Compound; Symmetry; Method; Largest atomic magnetic moment [Bohr magnetons]; Magnetic polarization J [T]
CoIn8Ga7Sb16; I-42m; r2SCANh; 2.35; 0.03